Task: estimate the DD-PBE0 on HSE06 geometries result for As on Si's site next to Pt on Si's site in diamond cubic Si [Fd-3m] (charge 0, spin 1/2, about Cs symmetry, nucleus: Si with 1 Pt at 2.31 Å and 3 Si at 2.33 to 2.39 Å, 2.31 Å from the atom with the most spin).
Answer: net unpaired spin inside the atomic Voronoi polyhedron 0.018 electrons

Q: What does DD-PBE0 on HSE06 geometries give for a vacancy of C next to interstitial H in 3C-SiC [F-43m] (3C polytype, charge 0, spin 1/2, about C2v symmetry, nucleus: Si with 4 C at 1.87 to 1.89 Å, 3.0 Å from the atom with the most spin, mean of 4 alike)?
A: The net unpaired spin inside the atomic Voronoi polyhedron is 0.010 electrons.